Calculated properties

Within hybrid DFT (HSE06), Ta on Sc's site in cubic Sc2O3 in Ia-3 (on the 24d site with 6 O neighbours at a mean 2.12 Å) is found to have a minimum Ta–O interatomic distance in charge state -1 of 1.97 Å, a Ta off-site displacement, q = -1 of 0.41 Å, a minimum Ta–O interatomic distance in charge state -2 of 2.04 Å and a Ta off-site displacement, q = -2 of 0.48 Å.

Within hybrid DFT (HSE06), Ta_Ba in rhombohedral TiBaO₃ in R3m (remark: this charge state isn't settled) is found to have a minimum Ta–O interatomic distance in charge state +3 of 1.89 Å, a Ta off-site displacement, q = +3 of 1.00 Å, a minimum Ta–O interatomic distance in charge state +2 of 1.89 Å and a Ta off-site displacement, q = +2 of 0.98 Å.

Within DD-RSH-CAM, Taᵢ in orthorhombic ZnMgO₂ in Pmc2₁ (atomically ordered alloy) (remark: the guest may have taken a host atom's site; this charge state isn't settled) is found to have a minimum Ta–O interatomic distance in charge state +3 of 1.82 Å.

Taᵢ in zircon-type HfSiO₄ was studied in hybrid DFT (HSE06) (remark: this charge state isn't settled), where its minimum Ta–O interatomic distance in charge state -2 equals 2.21 Å, its minimum Ta–O interatomic distance in charge state -4 equals 1.98 Å and its minimum Ta–O interatomic distance in charge state -5 equals 2.03 Å.